Task: estimate the PBEsol result for diffusion of W along the Σ11 (113)[1-10] symmetric tilt GB in fcc Rh (remark: the same calculation in r2SCAN missed its lab check).
Answer: migration energy of the W–vacancy pair on Rh sites along [1-10] 1.15 eV and migration energy of the W–vacancy pair on Rh sites along [33-2] 2.20 eV